First-principles data

| Formula | Space group | Theory | Result |
|---|---|---|---|
| Ca3LiSbO6 | R-3c | r2SCAN | lattice constant a 9.387 Å; lattice constant c 10.82 Å |
| W4Nb | I4/m | r2SCAN | lattice constant a 7.142 Å; lattice constant c 3.186 Å; density 16.92 g/cm³; mean distance to the nearest neighbour 2.753 Å; mean distance from Nb to its 14 nearest neighbours 2.953 Å |